Computed values

ordered Si<sub>1.75</sub>Ge<sub>1.25</sub>P<sub>4</sub> (P1, triclinic) by N12 => enthalpy of mixing ΔH<sub>mix</sub> from the P31c end members Si<sub>3</sub>P<sub>4</sub> and Ge<sub>3</sub>P<sub>4</sub> 1.099 meV atom⁻¹